Simulation summary

When a pair made of an interstitial F atom and Zn on the In site (F_{i}–Zn_{In}) in bixbyite In2O3 (charge -1, spin 1/2, on the In site with 6 O at a mean 2.18 Å, about C1 symmetry, nucleus: In with 6 O at 2.15 to 2.24 Å, 4.51 Å from the atom with the most spin) is calculated with r2SCAN on HSE06 geometries (remark: the isotropic part lacks core polarization), the A_iso(¹¹⁵In) is -32.9 MHz and the axial hyperfine parameter b for indium-115 (with A∥ = a + 2b) is 1.95 MHz.